{"formula": "ZnO:Ge (P6₃mc) with [Ge] = 5.9×10²⁰ cm⁻³ (1.39% of Zn sites)", "case": "periodically doped with neutral impurities, r2SCAN cell parameters from before doping", "xc": "DFT (r2SCAN)", "remark": "not checked against measurements", "SOC-induced change in EF − E_CBM (undoped host, rigid-band approximation, same electron concentration) [eV]": 0.001}